DFT results

Task: estimate the HSE06 hybrid DFT result for the (0 1 0) face of BaSb₂Xe₅F₂₂ [Fmmm] (outermost layer 2 F, subsurface 2 F, from the bulk band edges).
Answer: conduction band minimum below the vacuum level 4.71 eV

Task: estimate the r²SCAN+rVV10 result for the (1 1 1) face of KNH₂ (potassium amide) [P2₁/m] (outermost layer H, subsurface N).
Answer: E_CBM − E_SS (lowest unoccupied surface state) 0.41 eV and isotropic part of the surface stress tensor (positive for tension) 0.1 N/m